| Compound | Space group | Case | Theory | Remark | Result |
|---|---|---|---|---|---|
| C | Fd-3m | Be on C's site next to Be on C's site, in its lowest form at each charge | r2SCAN | - | minimum principal component of the elastic dipole tensor, charge state -1, Fermi level at the valence band maximum (positive for expansion) 4.0 eV; intermediate principal value of the force dipole tensor (elastic dipole, positive for dilation of the crystal) in the -1 charge state, E_F at the valence band top 24.1 eV; highest principal component of the elastic dipole tensor, P_max (charge state -1, Fermi level at the valence band maximum, positive for expansion of the host) 32.4 eV |
| zinc-blende ZnS | - | Al–Na complex (Al(Zn)–Na(Zn)), ground-state configuration in each charge state | DD-r²SCAN | not checked against measurements | P_min (q = 0), lowest principal value of the elastic dipole tensor P_ij (P > 0 for expansion) 5.5 eV; intermediate principal elastic dipole component, charge 0 (sign convention: positive = expansive) 5.7 eV; highest principal component of the elastic dipole tensor, P_max (charge state 0, positive for expansion of the host) 6.8 eV |